First-principles data

Compound	Space group	System	Method	Remark	Result
CaLa2In3	P4/mmm, No. 123	-	r²SCAN	-	mean atomic volume 30 Å^3/atom
Sc3IrO6	R-3, No. 148	-	r²SCAN	-	lattice thermal conductivity along the most conductive direction at room temperature (BTE, r2SCAN) 11.64 W/m-K
AlTi2O5	Cmcm, No. 63	-	HSEsol	-	maximum magnetic moment on an individual atom 0.59 μB; magnetization 0.00 T; ferromagnetic stabilization energy relative to the lowest competing magnetic order -6 meV per magnetic atom
D03 Ta3W	-	-	r²SCAN	-	density 17.36 g cm⁻³; E_hull (compound itself excluded from the hull) 24 meV atom⁻¹; cohesive energy 8.00 eV per atom; density of states at the Fermi level 0.98 per eV per atom
Pb2Bi2O2S3	C2/m, No. 12	temperature: 900, bands: hse06, carriers: electrons, doping: 19	strained cells' stresses (r²SCAN+rVV10)	-	AMSET input longitudinal modulus 81 GPa
Mg2TeS	I-42d, No. 122	-	r²SCAN+rVV10	-	density 3.16 g cm⁻³; E_hull (compound itself excluded from the hull) 55 meV atom⁻¹; cohesive energy 3.61 eV per atom
AgHg2GaS4	Pmn21, No. 31	-	r²SCAN with the gap of HSE06, with independent particles	-	largest principal value of the long-wavelength refractive index n∞ 2.63; oscillator energy in the single-oscillator model of refractive index dispersion 4.0 eV
SrPdIn4	Cmcm, No. 63	(112) surface plane	r²SCAN	-	γ_surf 0.7 J/m2
Ba4Bi2O	I4mm, No. 107	(112) surface plane	r²SCAN	-	γ_surf 0.5 J/m2
Y4PtCu3	Pmm2	-	r²SCAN	-	density 7.07 g cm⁻³; E_hull (compound itself excluded from the hull) 7 meV atom⁻¹; density of states at the Fermi level 0.69 per eV per atom
Th6MnHg2	P-62m, No. 189	(11-21) surface plane	r²SCAN	-	γ_surf 1.1 J/m2
Zr3TiGe4O12	Pm, No. 6	-	r²SCANh	-	mean atomic volume 14 Å^3/atom
Zr3GeC	Cmcm	-	r²SCAN	-	formation energy -0.9 eV per atom
Mg2Ga2Te5	C2, No. 5	temperature: 300, grain: 50	HSE	-	lattice contribution to the thermal conductivity at room temperature, maximum over all directions (Boltzmann transport, HSE06) 5.05 W/m-K; κL,avg (300 K, isotopically pure, BTE, HSE06) 3.90 W/m-K; relative contribution of four-phonon processes to the scattering of heat-carrying modes at room temperature, from the Boltzmann transport equation with HSE06 9.4 %; κ-weighted median phonon MFP (HSE06, BTE, 300 K) 87.5 nm; phonon thermal conductivity along a at room temperature from the BTE with HSE06 force constants 4.75 W/m-K; κph,b (300 K, HSE06 BTE) 3.59 W/m-K
Cs2P2S6	Immm, No. 71	-	HSE	-	calculated smallest direct gap 2.93 eV
SrMg2O3	Cmc21, No. 36	spin-paired calculation	r²SCAN	-	density 3.58 g cm⁻³; cohesive energy 5.14 eV per atom
Zn3CoFe8O16	P-4m2, No. 115	-	r²SCAN	-	formation energy -1.6 eV per atom
MgCd2ZnO4	Imma, No. 74	-	r²SCAN	-	calculated band gap 1.0 eV
aragonite-type praseodymium borate	-	-	r²SCAN+rVV10	4f moments left out	net magnetic moment μ 0.0 μB per atom
defect chalcopyrite HgIn2Te4	-	-	HSE	-	HSE06 minimum same-k energy spacing from the lowest conduction band to the next near the conduction band minimum (up to 5 eV) 0.75 eV
CdAlON	Pmc21, No. 26	-	r²SCAN	-	calculated band gap 1.2 eV
Cu2GaAlO4	P-3m1, No. 164	-	DD-RSH-CAM with spin-orbit coupling	-	calculated minimum direct energy gap less the fundamental gap with the dielectric-dependent range-separated hybrid DD-RSH-CAM 1.44 eV
Ba2Au3Zn	Imm2, No. 44	spin-orbit: if heavy	the bands' velocities (r²SCAN, with PBEsol's spin-orbit correction)	-	ħω_p (r2SCAN, incl. any SOC correction) 3.95 eV
ν-dysprosium borate	-	gap: HSE06, wavelength: 589, thickness: 500	r²SCAN with independent particles and HSE06's gap, where absorption reaches 1 per μm	by direct transitions alone, 0.22 eV above the indirect gap	E(α = 1 μm⁻¹) 7.53 eV